Computed values

formula & symmetry & method & remark & formation energy [eV/atom] \\
\hline
SrZn2P2 & P-3m1 & HSE06 & doubtful: it includes the strain energy of another functional's geometry & -0.79 \\
CdZnGe2As4 & I-4 & r²SCAN & - & -0.18 \\
Sc6Mg2N & Fm-3m, No. 225 & HSE06 & - & -0.48 \\
ordered Cd0.5Zn0.5S0.75Se0.25 & Cmm2, No. 35 & GGA-PBEsol & - & -0.69 \\
IrRuGeSi & Cmmm, No. 65 & SevenNet-l3i5 (machine-learned potential) & - & -0.34 \\
AuNaBaF6 & C2, No. 5 & SevenNet-0 (machine-learned potential) & - & -2.31 \\
strontium metaniobate & Pbam, No. 55 & GGA-PBEsol & - & -2.92 \\
ordered CdS0.2Se0.4Te0.4 & R3m, No. 160 & GGA-PBEsol & - & -0.48 \\
Cu3ZnLa2 & Pmm2, No. 25 & SCAN+rVV10 & doubtful: it includes the strain energy of another functional's geometry & -0.26 \\
Co8Cr & I4/mmm, No. 139 & PET-OMat-S (machine-learned potential) & - & 0.05 \\
Y2Sb & P4/nmm, No. 129 & SevenNet-l3i5 (machine-learned potential) & - & -0.83 \\
Bi2InAu3 & I4/mmm, No. 139 & optB88-vdW & - & -0.03 \\
triiron tetrasulfide & Fd-3m, No. 227 & GGA-PBEsol & doubtful & -0.51 \\
LaInRb2S4 & P2/m, No. 10 & LDA & doubtful: it includes the strain energy of another functional's geometry & -1.44 \\
ordered HgBr0.5I0.5 & P42cm, No. 101 & MS-B86bl & doubtful: it includes the strain energy of another functional's geometry & 0.12 \\
FeSeS & Pmn21, No. 31 & revTPSS & - & -0.43 \\